Calculated properties

Crystal & Space group & Case & Method & Remark & Result \\
\hline
Fe$_2$CoB$_2$ & P4/mbm, no. 127 & (201) surface & RPBE & on (201), next to Co and Fe & RPBE energy of H$_2$S fragments coadsorbed on neighboring sites -1.72 eV \\
In$_7$V$_8$ReO$_{32}$ & C2/m, no. 12 & - & r2SCAN meta-GGA & - & ρ 4.91 g/cm³; energy above the lowest-energy combination of other phases 34 meV per atom; crystal binding energy relative to isolated atoms 5.41 eV atom⁻¹ \\
Fe$_3$Pt$_7$ & C2/m, no. 12 & - & r2SCAN meta-GGA & - & maximum magnetic moment on an individual atom 3.44 μB; saturation magnetisation μ_0M_s 0.98 T; magnitude of the spin polarization at the Fermi level 27 %; energetic preference for ferromagnetism over the lowest-lying alternative ordering 55 meV per magnetic atom \\
Hf3Pd3Al2 & P63/mcm & (10-10) surface & r2SCAN meta-GGA & - & γ$_{surf}$ 1.81 J m-2 \\
Rb2KFeF6 & Fm-3m & - & r2SCAN+U & the magnetic order is undecided & net magnetization 0.50 μB/atom \\
Zn$_2$OTe & I-42d, no. 122 & - & r2SCAN meta-GGA & - & bulk elastic modulus 84 GPa \\
Ti$_2$Co$_5$BeB$_2$ & P4/mbm, no. 127 & - & r2SCAN meta-GGA & - & enthalpy of formation -0.47 eV atom⁻¹ \\
Sr3N2 & Ia-3 & - & r2SCANh & - & atomic volume 22.9 Å^3/atom \\